DFT results

Compound; System; Method; Remark; Result
monolayer SnSe in the SnS structure; +1% in-plane biaxial strain, relaxed starting from a polar phase; r2SCAN+rVV10; not checked against measurements; "valence band maximum relative to the vacuum above (at 0.78 of the way from Γ to X) -4.748 eV; E_CBM(0.80 Γ→Y) − E_vac (top side) -3.250 eV"
1L α-In2Se3; ε_biaxial = +2%, optimised from a polar initial guess, 4-coordinated metal side down and 6-coordinated side up; DFT (r2SCAN); not checked against measurements; "VB edge position relative to E_vac on the upper side -6.805 eV; CBM vs. vacuum (top surface) -5.707 eV"
a stack of MoS2, MoS2 and WS2 (bottom to top) in AbA CaC AbA stacking; sites lettered from the bottom, anions in capitals, strained to a common lattice; DFT (LDA); not checked against measurements; "VB edge position relative to E_vac on the upper side -5.472 eV; CBM vs. vacuum (top surface) -4.491 eV"
2L WSe2 (3R, AbA/BcB); compressed along the stacking direction at 1 GPa, stacking written bottom first, anions in caps; HSE06 on r2SCAN+rVV10 geometries; not checked against measurements; "valence-band maximum (VBM) at Γ vs. vacuum above the slab -5.360 eV; layer-projected weight of the valence band maximum (VBM) on layer 1 from the bottom 47 %; layer-projected weight of the valence band maximum (VBM) on layer 2 from the bottom 53 %; energy of the conduction band bottom at K with the top-side vacuum level set to zero -3.533 eV; layer 1 character of the conduction-band minimum (bottom layer = 1) 100 %; layer 2 character of the conduction-band minimum (bottom layer = 1) 0.00 %"
MoSe2/WSe2/MoSe2 sandwich structure in the AbA/BcB/CbC configuration (bottom/middle/top); site order bottom to top, uppercase = anion, coherently strained layers; optB86b-vdW; not checked against measurements; "VB edge position relative to E_vac on the upper side -5.178 eV; CBM vs. vacuum (top surface) -4.126 eV"
parallel-stacked bilayer HfSe2 in the AbC BcA configuration; stacking sequence read from the bottom up, capital letters denote anions; HSE06 on r2SCAN+rVV10 geometries; not checked against measurements; "valence-band maximum (VBM) at Γ vs. vacuum above the slab -6.061 eV; layer-projected weight of the valence band maximum (VBM) on layer 1 from the bottom 50 %; layer-projected weight of the valence band maximum (VBM) on layer 2 from the bottom 50 %; energy of the conduction band bottom at M with the top-side vacuum level set to zero -4.906 eV; layer 1 character of the conduction-band minimum (bottom layer = 1) 50 %; layer 2 character of the conduction-band minimum (bottom layer = 1) 50 %"
a 3-layer stack of WS2 in AbA BaB AbA stacking; sites lettered from the bottom, anions in capitals; r2SCAN+rVV10; not checked against measurements; "valence-band maximum (VBM) at Γ vs. vacuum above the slab -5.410 eV; layer-projected weight of the valence band maximum (VBM) on layer 1 from the bottom 21 %; layer-projected weight of the valence band maximum (VBM) on layer 2 from the bottom 58 %; layer-projected weight of the valence band maximum (VBM) on layer 3 from the bottom 21 %; E_CBM(0.53 Γ→K) − E_vac (top side) -4.039 eV; layer 1 character of the conduction-band minimum (bottom layer = 1) 25 %"
antiparallel PtS2/GaS heterobilayer with AbbA BaC stacking (PtS2 on top); site order bottom to top, uppercase = anion, coherently strained layers; r2SCAN+rVV10; not checked against measurements; "valence band edge vs. the vacuum level above the top surface (at 0.23 of the way along Γ→K) -6.311 eV; layer-projected weight of the valence band maximum (VBM) on layer 1 from the bottom 54 %; layer-projected weight of the valence band maximum (VBM) on layer 2 from the bottom 46 %; conduction band edge at a fraction 0.46 of the Γ→M path, referenced to the vacuum level above the slab -4.651 eV; layer 1 character of the conduction-band minimum (bottom layer = 1) 3 %; layer 2 character of the conduction-band minimum (bottom layer = 1) 97 %"
monolayer SnS2 on a polar monolayer of α-In2Se3-type Ga2S3; 1×1 on 1×1 cells, the polar layer strained to fit, the polar layer's dipole away from SnS2, which lies on its sixfold side; r2SCAN+rVV10; not checked against measurements; "VBM energy at 0.28 of the Γ→M path referenced to the vacuum level above -7.123 eV; layer-projected weight of the valence band maximum (VBM) on layer 1 from the bottom 5 %; layer-projected weight of the valence band maximum (VBM) on layer 2 from the bottom 95 %; energy of the conduction band bottom at M with the top-side vacuum level set to zero -5.160 eV; layer 1 character of the conduction-band minimum (bottom layer = 1) 10 %; layer 2 character of the conduction-band minimum (bottom layer = 1) 90 %"
5-layer stack of BN in Ab Bc Ca Ab Ba stacking; stacking sequence read from the bottom up, capital letters denote anions; r2SCAN+rVV10; not checked against measurements; "E_v(K) vs. top-surface vacuum level -5.725 eV; layer-projected weight of the valence band maximum (VBM) on layer 1 from the bottom 100 %; layer-projected weight of the valence band maximum (VBM) on layer 2 from the bottom 0.00 %; layer-projected weight of the valence band maximum (VBM) on layer 3 from the bottom 0.00 %; layer-projected weight of the valence band maximum (VBM) on layer 4 from the bottom 0.00 %; layer-projected weight of the valence band maximum (VBM) on layer 5 from the bottom 0.00 %"
3-layer stack of InSe in AbbA BccB AbbA stacking; stacking sequence read from the bottom up, capital letters denote anions; rev-vdW-DF2 with spin-orbit coupling; not checked against measurements; "valence band edge vs. the vacuum level above the top surface (at 0.15 of the way along Γ→K) -5.672 eV; layer-projected weight of the valence band maximum (VBM) on layer 1 from the bottom 27 %; layer-projected weight of the valence band maximum (VBM) on layer 2 from the bottom 46 %; layer-projected weight of the valence band maximum (VBM) on layer 3 from the bottom 27 %; E_CBM(Γ) − E_vac (top side) -4.975 eV; layer 1 character of the conduction-band minimum (bottom layer = 1) 32 %"
antiparallel bilayer of GaS in AbbA BaaB stacking; stacking sequence read from the bottom up, capital letters denote anions; rev-vdW-DF2; not checked against measurements; "VB edge position relative to E_vac on the upper side -6.154 eV; CBM vs. vacuum (top surface) -4.094 eV"
bilayer of GaSe-type In2SSe (Se-In-In-S from the bottom) on InSe in AbbA BccB stacking; site order bottom to top, uppercase = anion, coherently strained layers; rev-vdW-DF2; not checked against measurements; "VB edge position relative to E_vac on the upper side -6.127 eV; CBM vs. vacuum (top surface) -5.129 eV"
monolayer NbOBr2 in the NbOI2 structure; +2% in-plane biaxial strain, relaxed starting from a polar phase; DFT (LDA); not checked against measurements; "VB edge position relative to E_vac on the upper side -5.773 eV; CBM vs. vacuum (top surface) -5.015 eV"
monolayer HfS2 on monolayer ZrS2 in antiparallel AbC BaC stacking; site order bottom to top, uppercase = anion, coherently strained layers; HSE06 on r2SCAN+rVV10 geometries; not checked against measurements; "valence-band maximum (VBM) at Γ vs. vacuum above the slab -7.045 eV; layer-projected weight of the valence band maximum (VBM) on layer 1 from the bottom 53 %; layer-projected weight of the valence band maximum (VBM) on layer 2 from the bottom 47 %; energy of the conduction band bottom at M with the top-side vacuum level set to zero -5.148 eV; layer 1 character of the conduction-band minimum (bottom layer = 1) 97 %; layer 2 character of the conduction-band minimum (bottom layer = 1) 3 %"
a parallel bilayer of HfSe2 on ZrSe2 in AbC BcA stacking; sites lettered from the bottom, anions in capitals, strained to a common lattice; rev-vdW-DF2 with spin-orbit coupling; "not checked against measurements; rough, as the gap is nearly or fully closed"; "valence-band maximum (VBM) at Γ vs. vacuum above the slab -5.479 eV; layer-projected weight of the valence band maximum (VBM) on layer 1 from the bottom 50 %; layer-projected weight of the valence band maximum (VBM) on layer 2 from the bottom 50 %; energy of the conduction band bottom at M with the top-side vacuum level set to zero -5.368 eV; layer 1 character of the conduction-band minimum (bottom layer = 1) 82 %; layer 2 character of the conduction-band minimum (bottom layer = 1) 18 %"
a 4-layer stack of H-MoTe2 in AbA CaC BcB CbC stacking; sites lettered from the bottom, anions in capitals; DFT (LDA); not checked against measurements; "VB edge position relative to E_vac on the upper side -4.936 eV; CBM vs. vacuum (top surface) -4.185 eV"
antiparallel HfS2/GaS heterobilayer with AbbA BaC stacking (HfS2 on top); site order bottom to top, uppercase = anion, coherently strained layers; r2SCAN+rVV10; not checked against measurements; "valence band edge vs. the vacuum level above the top surface (at 0.20 of the way along Γ→K) -6.360 eV; layer-projected weight of the valence band maximum (VBM) on layer 1 from the bottom 89 %; layer-projected weight of the valence band maximum (VBM) on layer 2 from the bottom 11 %; energy of the conduction band bottom at M with the top-side vacuum level set to zero -5.155 eV; layer 1 character of the conduction-band minimum (bottom layer = 1) 1 %; layer 2 character of the conduction-band minimum (bottom layer = 1) 99 %"
WSSe-on-MoSe2 heterobilayer in AbA CaC registry (S-W-Se with S at the interface); site order bottom to top, uppercase = anion, coherently strained layers; r2SCAN+rVV10; not checked against measurements; "valence-band maximum (VBM) at Γ vs. vacuum above the slab -4.727 eV; layer-projected weight of the valence band maximum (VBM) on layer 1 from the bottom 53 %; layer-projected weight of the valence band maximum (VBM) on layer 2 from the bottom 47 %; energy of the conduction band bottom at K with the top-side vacuum level set to zero -3.636 eV; layer 1 character of the conduction-band minimum (bottom layer = 1) 0.00 %; layer 2 character of the conduction-band minimum (bottom layer = 1) 100 %"
antiparallel bilayer of H-WTe2 on H-MoTe2 in AbA BaB stacking; site order bottom to top, uppercase = anion, coherently strained layers; HSE06 on r2SCAN+rVV10 geometries; not checked against measurements; "E_v(K) vs. top-surface vacuum level -4.992 eV; layer-projected weight of the valence band maximum (VBM) on layer 1 from the bottom 9 %; layer-projected weight of the valence band maximum (VBM) on layer 2 from the bottom 91 %; energy of the conduction band bottom at K with the top-side vacuum level set to zero -3.669 eV; layer 1 character of the conduction-band minimum (bottom layer = 1) 100 %; layer 2 character of the conduction-band minimum (bottom layer = 1) 0.00 %"
parallel bilayer of ZrS2 on H-MoTe2 in AbA CaB stacking; site order bottom to top, uppercase = anion, coherently strained layers; rev-vdW-DF2; "not checked against measurements; rough, as the gap is nearly or fully closed"; "VB edge position relative to E_vac on the upper side -5.581 eV; CBM vs. vacuum (top surface) -5.618 eV"
monolayer GeSe in the SnS structure; under +2% uniaxial strain along the zigzag direction, armchair lattice constant fixed, relaxed from a polar initial structure; DFT-PBEsol; not checked against measurements; "VB edge position relative to E_vac on the upper side -4.546 eV; CBM vs. vacuum (top surface) -3.578 eV"
single WS2 sheet on a polar monolayer Al2Se3 substrate of the α-In2Se3 structure type; 2×2 on √3×√3 R30°, polar layer lattice-matched by strain and polarized away from WS2, contact on its octahedral side; r2SCAN+rVV10; not checked against measurements; "valence band maximum relative to the vacuum above (at Γ in the supercell's folded zone) -5.920 eV; layer-projected weight of the valence band maximum (VBM) on layer 1 from the bottom 4 %; layer-projected weight of the valence band maximum (VBM) on layer 2 from the bottom 96 %; conduction band minimum relative to the vacuum above (at M in the supercell's folded zone) -4.854 eV; layer 1 character of the conduction-band minimum (bottom layer = 1) 99 %; layer 2 character of the conduction-band minimum (bottom layer = 1) 1 %"
3-layer stack of GaSe in AbbA BccB AbbA stacking; stacking sequence read from the bottom up, capital letters denote anions; rev-vdW-DF2 with spin-orbit coupling; not checked against measurements; "valence band edge vs. the vacuum level above the top surface (at 0.14 of the way along Γ→K) -5.479 eV; layer-projected weight of the valence band maximum (VBM) on layer 1 from the bottom 25 %; layer-projected weight of the valence band maximum (VBM) on layer 2 from the bottom 50 %; layer-projected weight of the valence band maximum (VBM) on layer 3 from the bottom 25 %; E_CBM(Γ) − E_vac (top side) -4.353 eV; layer 1 character of the conduction-band minimum (bottom layer = 1) 31 %"
vdW heterobilayer (top layer CdBr2, bottom layer InSe, parallel orientation, AbbA CaB stacking); site order bottom to top, uppercase = anion, coherently strained layers; r2SCAN+rVV10; not checked against measurements; "valence band edge vs. the vacuum level above the top surface (at 0.26 of the way along Γ→K) -6.175 eV; layer-projected weight of the valence band maximum (VBM) on layer 1 from the bottom 95 %; layer-projected weight of the valence band maximum (VBM) on layer 2 from the bottom 5 %; E_CBM(Γ) − E_vac (top side) -4.181 eV; layer 1 character of the conduction-band minimum (bottom layer = 1) 81 %; layer 2 character of the conduction-band minimum (bottom layer = 1) 19 %"
an α-In2Se3-type monolayer of Ga2S3; relaxed from a polar start, fourfold metal below and sixfold above; r2SCAN+rVV10; not checked against measurements; "VBM energy at 0.31 of the Γ→M path referenced to the vacuum level above -7.158 eV; energy of the conduction band bottom at M with the top-side vacuum level set to zero -4.978 eV"
antiparallel SnSe2/GaSe heterobilayer with AbbA CbA stacking (SnSe2 on top); site order bottom to top, uppercase = anion, coherently strained layers; HSE06 on r2SCAN+rVV10 geometries; not checked against measurements; "valence band edge vs. the vacuum level above the top surface (at 0.21 of the way along Γ→K) -6.175 eV; layer-projected weight of the valence band maximum (VBM) on layer 1 from the bottom 85 %; layer-projected weight of the valence band maximum (VBM) on layer 2 from the bottom 15 %; energy of the conduction band bottom at M with the top-side vacuum level set to zero -5.015 eV; layer 1 character of the conduction-band minimum (bottom layer = 1) 3 %; layer 2 character of the conduction-band minimum (bottom layer = 1) 97 %"
single SnS2 sheet on a polar monolayer Ga2Se3 substrate of the α-In2Se3 structure type; 1×1/1×1 stack, matching strain applied to the polar layer, its 6-fold side facing SnS2 and its polarization P pointing away; HSE06 on r2SCAN+rVV10 geometries; not checked against measurements; "VBM energy at 0.24 of the Γ→M path referenced to the vacuum level above -6.362 eV; layer-projected weight of the valence band maximum (VBM) on layer 1 from the bottom 100 %; layer-projected weight of the valence band maximum (VBM) on layer 2 from the bottom 0.00 %; energy of the conduction band bottom at M with the top-side vacuum level set to zero -4.947 eV; layer 1 character of the conduction-band minimum (bottom layer = 1) 5 %; layer 2 character of the conduction-band minimum (bottom layer = 1) 95 %"
a bilayer of H-MoSTe (Te-Mo-S from the bottom) on WSe2 in AbA CbC stacking; sites lettered from the bottom, anions in capitals, strained to a common lattice; rev-vdW-DF2 with spin-orbit coupling; not checked against measurements; "valence band edge vs. the vacuum level above the top surface (at 0.06 of the way along Γ→K) -6.153 eV; layer-projected weight of the valence band maximum (VBM) on layer 1 from the bottom 2 %; layer-projected weight of the valence band maximum (VBM) on layer 2 from the bottom 98 %; E_CBM(0.56 Γ→K) − E_vac (top side) -5.237 eV; layer 1 character of the conduction-band minimum (bottom layer = 1) 64 %; layer 2 character of the conduction-band minimum (bottom layer = 1) 36 %"
an antiparallel bilayer of SnS2 on H-MoTe2 in AbA CbA stacking; sites lettered from the bottom, anions in capitals, strained to a common lattice; DFT (LDA); not checked against measurements; "VB edge position relative to E_vac on the upper side -5.446 eV; CBM vs. vacuum (top surface) -5.169 eV"
AA-stacked bilayer 1T-PtS2; stacking sequence read from the bottom up, capital letters denote anions; r2SCAN+rVV10; not checked against measurements; "valence band edge vs. the vacuum level above the top surface (at 0.25 of the way along Γ→K) -6.048 eV; layer-projected weight of the valence band maximum (VBM) on layer 1 from the bottom 50 %; layer-projected weight of the valence band maximum (VBM) on layer 2 from the bottom 50 %; conduction band edge at a fraction 0.50 of the Γ→M path, referenced to the vacuum level above the slab -4.821 eV; layer 1 character of the conduction-band minimum (bottom layer = 1) 50 %; layer 2 character of the conduction-band minimum (bottom layer = 1) 50 %"
2L MoSe2 (3R, AbA/BcB); ε_xx = ε_yy = +2%, atomic planes listed from the bottom, A/B/C for anions and a/b/c for cations; DFT (LDA); not checked against measurements; "VB edge position relative to E_vac on the upper side -5.199 eV; CBM vs. vacuum (top surface) -4.305 eV"